Computed values

monoclinic C18H16S2 (No. 14), P = 1.5 GPa by r2SCAN+D3(BJ) => largest H–ligand distance in the first coordination shell 1.097 angstrom